When Ga2InAlO6 in No. 8 is calculated with r2SCAN meta-GGA (remark: doubtful: it includes the strain energy of another functional's geometry), the ΔHf is -2.3 eV/atom.
When a (010)-oriented SiC surface in No. 8 (7.0 Å thick film) is calculated with DFT (PBE), the DOS near EF (about ±0.2 eV) is 0.185 states/eV per atom.